| compound | symmetry | system | functional | remark | result |
|---|---|---|---|---|---|
| α-cristobalite SiO2(101) slab bearing 4.9 single silanols (≡Si-OH) per square nanometer of surface | - | band of the C-C stretch of CH3 bonded to C (mixed with the C-C stretch of CH2 bonded to C and Si; one mode per cell) at the reacting site after the step O-H* + Si(nPr)(OMe)3 → O-Si(nPr)(OMe)2* + MeOH, 1.6 nm² surface cell | rev-vdW-DF2 | such values missed their lab check in r2SCAN+rVV10; the product may have lower forms | ν̃_harm 1052 cm^-1 |
| PdSi | Pnma | free-standing 0.43 nm diameter [001] nanowire, 6 atoms per repeat, as Pd3Si3 | PBEsol on rescaled r²SCAN geometries | this method missed its lab check on elements' work functions; partly reconstructed from the ideal cut; counted from a Fermi level inside its gap | work function Φ 4.41 eV |
| GaP | - | As_Ga center, spin magnetic moments of 0 and 1 μB in charge states +2 and +1, respectively | DD-r²SCAN | the same atoms are lower as another defect | ΔQ in the one-dimensional configuration coordinate diagram (+2/+1) 1.45 amu^½ Å; maximum displacement of any atom between the q = +2 and q = +1 geometries 0.10 angstrom |
| amorphous Ga-Zn oxide (Ga:Zn = 1:1) | - | Zn atom (bonded to 4 O at 1.96 to 2.07 Å), defect-free, quenched sample 4 | r2SCAN | such values missed their lab check; a learned potential made the glass | C_Q (e²qQ/h) of ⁶⁷Zn 21.2 MHz; electric field gradient asymmetry parameter 0.09 |
| Ni in place of one Ta atom 0.8 Å below the Si-terminated TaSi2(10-12) surface | - | - | rev-vdW-DF2 | - | shortest Ni–Ta distance 2.91 angstrom |
| a Si dangling bond (backed by three C) near the interface of SiO2 on 4H-SiC(11-20) | - | 0.8 Å into the 4H-SiC from interface 1, total charge 0, reaction: Si-H + HF → Si-F + H2 | r²SCAN + harmonic transition-state theory | one path at one site in one model; only H's modes are counted; no tunnelling; not checked against measurements | H/D KIE for the forward step at 125 °C 3.4; H/D KIE for the forward step at 400 °C 2.3; hydrogen/deuterium rate ratio of the back reaction at 125 °C 2.7; hydrogen/deuterium rate ratio of the back reaction at 400 °C 2.2 |
| surface reaction H2O2(ads) → OOH(ads) + H(ads) on Rh(111) precovered with 1.9 ethylcyclopentadienyl groups per nm² | - | supercell area of 1.57 nm² | rev-vdW-DF2 | a reactant or product has no intact minimum | oxygen-hydrogen distance in the activated complex (bond being broken) 1.47 angstrom; abs(ν_imag) at the TS, rigid slab 632 cm^-1; total net Bader charge of the adsorbed species in the TS geometry -0.36 e; E_ZPE(TS) − E_ZPE(IS) -0.19 eV |
| solid Ca2(C9H21N2O)2(hmds)2 (C9H21N2O has SMILES CCC([O-])(CN(C)C)CN(C)C) | - | molecular crystal, space group Pbca, 4 formula units per primitive cell, hypothetical packing copied from the Sr analogue | rev-vdW-DF2 | - | D_calc 1.133 g/cc; smallest of the lattice parameters a, b and c 11.698 angstrom; second-shortest cell length 18.905 angstrom; largest of the lattice parameters a, b and c 19.821 angstrom |